Simulation summary

Formula & Symmetry & Method & Mean distance from the Cu site to its 4 nearest neighbours [Å] \\
\hline
monoclinic MgCuSe2 & No. 8 & r²SCAN & 2.387 \\